First-principles data

Calculations on Ag2SbAlTe4 (#5) with GGA-PBEsol (remark: doubtful: it relaxed to a cell whose proportions differ from the given one's by over 8%) yield an average electron effective mass of 0.52 m_0.